[ωB97M-V/SMD//B3LYP-D4] aqueous cleavage of the Si-H bond of Si-H at a corner of a ten-atom cage cut from silicon and capped with H, as on a (111) face (a cluster model of silicon) by acid hydrolysis with H3O⁺, 3 further explicit waters, etchant at 1 mol/L, direct path with no adduct (remark: this method missed its lab check; probably too high, as the hydronium must stay beside the bond): gas-phase electronic term ΔE‡_gas of the Gibbs energy of activation at 25 °C = 155.1 kJ mol⁻¹, solvation part of ΔG_act (continuum model, T = 25 °C) = -16.8 kJ mol⁻¹, ΔZPVE term in ΔG‡ (25 °C) = -7.5 kJ mol⁻¹, thermal enthalpy contribution to the Gibbs free energy of activation at 25 °C = -3.0 kJ mol⁻¹, activation entropy term −TΔS‡ at 25 °C = 61.1 kJ mol⁻¹
[rev-vdW-DF2] AbC CbA-stacked PtSSe/PtS₂ heterobilayer with PtSSe on top, ordered S-Pt-Se from the bottom, sites lettered from the bottom, anions in capitals, strained to a common lattice (remark: not checked against measurements): electrostatic potential jump from the vacuum below to the vacuum above = 700.5 mV
[ωB97X-D3(BJ)] gaseous TeCl(NEt2)⁻, doublet, anion of: chloro(diethylamido)tellurium: distance between the tellurium and chlorine atoms = 2.791 Å, distance between the tellurium and nitrogen atoms = 2.078 Å, bond angle ∠(Cl–Te–N) = 161 degrees
[HSE06 on r2SCAN geometries] Cl:CdSe in the wurtzite (P6₃mc) structure at [Cl] = 4.9×10²⁰ cm⁻³, i.e. 2.78% of the Se sites, periodic array of neutral dopants, at the undoped r2SCAN+rVV10 lattice, no spin-orbit coupling (remark: not checked against measurements): penetration of the Fermi level into the conduction band = 1.095 eV
[RPBE on rescaled r2SCAN geometries] added nitrogen atom in amorphous TiN, mean over cells, most stable site half filled in equilibrium with ideal N2 gas (remark: not checked against measurements; a most stable site has a host atom moved to another place, and a lower one may have been missed; a learned potential made the glass): log10 of the gas pressure in bar at 25 °C = -46.4, log10 of the gas pressure in bar at 100 °C = -35.3, log10 of the gas pressure in bar at 400 °C = -15.6
[rev-vdW-DF2 with HSE06 band edges] 2H-MoSe2 in P63/mmc, interstitial K, with the pure elements as reservoirs (remark: a lower state may be missing; not converged with the cell's size; not checked against measurements): defect formation energy at mid-gap = 1.02 eV, equilibrium charge state for a mid-gap Fermi level = 1 e
[HSE06-D3(BJ) on r2SCAN+rVV10 geometries] antiparallel bilayer of CdI2-type CaCl2 in AbC CbA stacking, sites lettered from the bottom, anions in capitals (remark: not checked against measurements; sensitive to the layer spacing, which this method didn't relax): total energy relative to the AbC AcB stacking = 91.03 meV per unit cell
[a mean-field microkinetic model on optB88-vdW//rev-vdW-DF2 (worse than guessing on published processes)] W((CH₃)₃CN)2(N(CH₃)₂)2/purge/HCOOH/purge sequence for thermal ALD of W on W(110), doses: 10 Pa for 2 s then 100 Pa for 10 s, with 5 s purges (remark: this model missed its lab check; the model has no sink for the precursor's carbon, so any that stays limits growth; saturation is unsure, as dense layers rebuild the surface; no growth of W, with solid WC favoured; that may be false, as this functional puts deposition too far uphill): net W growth per cycle at 200 °C = 0.0064 atoms/nm²
[r2SCAN on r2SCAN+rVV10 geometries] amorphous ZnSnO3, reaction Sn-O + NH3 → Sn-NH2 + H-O of one molecule with one Sn-O bond, at the bond with the lowest transition state found (remark: barely checked against measurements; a learned potential made the glass; probably about 0.2 eV too low, to judge by coupled cluster on molecules; the search is unsure in glasses with a metal; the attacked bond doesn't fully break; a higher saddle may lie on the way): barrier to reaction from the molecule's energetically most favourable state beside the bond = 0.54 eV
[DD-PBE0] oxygen vacancy (V_O) in amorphous indium gallium zinc oxide with In:Ga:Zn = 1:4:1 (remark: a learned potential made the glass; not checked against measurements): σ over sites of the lowest single-hop barrier for vacancy migration, charge +2 = 0.27 eV
[r2SCAN-D4/SMD//B3LYP-D4] attack of H₂O₂ on the oxidized tantalum nitride surface model TaO(OH)₂-NHTaO(OH)₂ in water that cleaves Ta–N and leaves O–O intact, 3 further explicit waters, etchant at 1 mol/L, a path on which the metal first binds the new group (remark: this method missed its lab check; includes the metal's uptake of water; the metal may hold too few waters; forms with a further bridge, which can be much lower, were left out): ΔG of the product complex vs. separated reactants (25 °C) = -206.0 kJ mol⁻¹
[HISS] N_O near the a-Al₂O₃/a-InGa₃Zn₂O₈ interface, 1.1 Å into the amorphous InGa3Zn2O8 from interface 1, at a site bonded to 2 Ga + 1 In (remark: one site in one model; includes a wider rearrangement of the stack; not converged with the cell's size; the same calculation in HSE06 missed its lab check): trap energy ET − EV for the +3/+2 transition, with respect to the a-InGa₃Zn₂O₈ valence band = 2.57 eV, trap energy ET − EV for the +2/-1 transition, with respect to the a-InGa₃Zn₂O₈ valence band = 2.75 eV